Computed values

We ran HSE06 on Mg on C's site in C (space group Fd-3m) (charge 0, spin 1, about C3v symmetry, nucleus: Mg with 12 C at 1.83 to 2.56 Å, part of the defect, 1.86 Å from the atom with the most spin) (remark: the isotropic part lacks core polarization) and found that its principal ²⁵Mg hyperfine value (smallest in size) is 8.72 MHz, its principal ²⁵Mg hyperfine value (middle in size) is 8.72 MHz and its principal ²⁵Mg hyperfine value (largest in size) is 20.2 MHz.
We ran HSE06 on Mg on Si's site next to a vacancy of C in 4H-SiC (space group P63mc) (4H polytype, charge -1, spin 1/2, on the hexagonal site of C and the quasi-cubic site of Si, about Cs symmetry, nucleus: Mg with 3 C at 2.09 to 2.12 Å, part of the defect, 3.0 Å from the atom with the most spin) (remark: the isotropic part lacks core polarization) and found that its principal ²⁵Mg hyperfine value (smallest in size) is 0.99 MHz, its principal ²⁵Mg hyperfine value (middle in size) is 1.82 MHz and its principal ²⁵Mg hyperfine value (largest in size) is 1.94 MHz.